Compound  System  Method  Remark  Result
α-cristobalite SiO2(101) with 4.9 single Si-OH groups per nm²  reaction O-MoCl4* + N2H4 → O-MoCl3(NHNH2)* + HCl (co-reactant's ligand exchange; following O-H* + MoCl5 → O-MoCl4* + HCl; the grafted Mo is bonded to one O of the surface), 1.63 nm² cell  RPBE//r2SCAN+rVV10  r2SCAN+rVV10 missed its lab check on barriers; a lower path may exist  activation energy from the adsorbed state 1.45 eV; apparent barrier referenced to separated reactants 0.68 eV; reverse activation energy from the adsorbed products 0.68 eV
Si(001)-(2×1):H surface, apart from the reacting sites  reaction PH3(g) → PH2* + H* (dissociative adsorption) at the two atoms of one dimer (bare Si and bare Si), 2.36 nm² cell  RPBE//r2SCAN+rVV10  r2SCAN+rVV10 missed its lab check on barriers  activation energy from the adsorbed state 0.56 eV; apparent barrier referenced to separated reactants -0.02 eV; activation energy for the back reaction 1.89 eV